[the study of doping limits (r²SCAN+rVV10, against HSE06's band edges)] ε-InSe (P-6m2): n-type doping limit below the conduction-band bottom = -0.83 eV, p-type doping limit above the valence-band top = -0.39 eV
[the study of doping limits (r²SCAN+rVV10, against HSE06's band edges)] BeGeSb2 (I-42d): n-type doping limit below the conduction-band bottom = 0.01 eV, p-type doping limit above the valence-band top = -0.41 eV